formula & system & method & remark & ETS − E(separated reactants) [eV] & activation energy Ea referenced to the adsorbed state [eV] \\
\hline
a-SiO2 (4.1 OH/nm²) & reaction [C2F3O2]* + Mo(CO)6 → [C2F3O2]Mo(CO)5* + CO at a full inhibitor layer of CF3COOH (bound by CF3COOH + OH* → C2O2F3* + H2O; 3.4 per nm²), supercell area of 1.45 nm² & rev-vdW-DF2//r²SCAN+rVV10 & not checked against measurements; an unconfirmed saddle; one patch of a glass that a learned potential made; the slab has a lower form & 1.01 & 1.46 \\